Simulation summary

BaSr2Ti3O9 (P-3m1), +2.4% biaxial strain in the (0001) plane | DFT (PBEsol) | conduction-band effective mass 0.56 m₀
Mg₆O₈Ti (Fm-3m, no. 225) | DFT (PBEsol) (remark: doubtful) | conduction-band effective mass 2.73 m₀
C₆H₄Br₂S (P2₁/c, no. 14) | r2SCAN+D3(BJ) (remark: doubtful) | conduction-band effective mass 3.65 m₀
S₃Sr₂ (P-1, no. 2) | HSE06 hybrid DFT | conduction-band effective mass 0.44 m₀
FeSi2 (Cmce), +1.5% biaxial strain in the (100) plane | HSE06 hybrid DFT | conduction-band effective mass 2.81 m₀
Rb4F3Br (Pmmm), on the lattice of Cs4F3Br | r2SCAN meta-GGA | conduction-band effective mass 0.50 m₀
AgAlS₂ (Pna2₁, no. 33) | r2SCAN meta-GGA | conduction-band effective mass 0.24 m₀
C₇H₆N₂ (P2₁, no. 4) | DFT-LDA | conduction-band effective mass 3.07 m₀
C₅FeO₅ (C2/c, no. 15) | DFT-LDA | conduction-band effective mass 5.03 m₀
OSeZn₂ (P-4m2, no. 115) | r2SCAN meta-GGA | conduction-band effective mass 0.13 m₀
Bi₂CdS₄ (R-3m, no. 166), +0.75% [1-100] uniaxial strain | HSE06+D3 | conduction-band effective mass 0.24 m₀
SrHOI (P63mc) | mBEEF | conduction-band effective mass 0.40 m₀
AsBe₂P₃Si₂ (P1, no. 1), ordered, space group P1, 58% unlike pairs | MGGAC | conduction-band effective mass 0.33 m₀
KRhSe2 (R-3m), +1% uniaxial strain along [0001] | HSE06 hybrid DFT | conduction-band effective mass 0.31 m₀
C₄O₆ (P2₁/c, no. 14) | DFT (PBEsol) | conduction-band effective mass 0.79 m₀
Al₂S₄Te (C2/m, no. 12) | rev-vdW-DF2 | conduction-band effective mass 0.38 m₀